{"formula": "iridium diboride", "sg": "Pmmn, orthorhombic", "xc": "PET-OMat-S (machine-learned potential)", "volume [Å³/atom]": 10}
{"formula": "CuRu5Pt2Zn2", "sg": "C2", "xc": "r²SCAN", "volume [Å³/atom]": 14}
{"formula": "FeCu2Al4", "sg": "R-3m, rhombohedral", "xc": "GGA-PBEsol", "volume [Å³/atom]": 14}
{"formula": "TiGeN2O", "sg": "Cc", "xc": "HSE", "volume [Å³/atom]": 15}